First-principles data

Formula; Case; Theory; Remark; ΔΔE_B(O 1s − In 3d), atom-averaged, relative to crystalline In2O3, highest of 8 quenched samples [eV]; 1σ dispersion over 8 quenched configurations of the change in the site-averaged BE difference, O 1s minus In 3d [eV]; Change in the mean O 1s − Zn 2p binding-energy difference relative to crystalline ZnO, mean over 8 quenched samples [eV]; Lowest shift among 8 quenched samples in the mean O 1s minus Zn 2p binding-energy difference, referenced to crystalline ZnO [eV]; ΔΔE_B(O 1s − Zn 2p), atom-averaged, relative to crystalline ZnO, highest of 8 quenched samples [eV]; 1σ dispersion over 8 quenched configurations of the change in the site-averaged BE difference, O 1s minus Zn 2p [eV]
a-In–Ga–Zn–O with cation ratio In:Ga:Zn = 1:1:2; defect-free; LAK ΔSCF on r²SCAN geometries; "such values missed their lab check; a learned potential made the glass"; 0.22; 0.05; -0.37; -0.54; -0.30; 0.08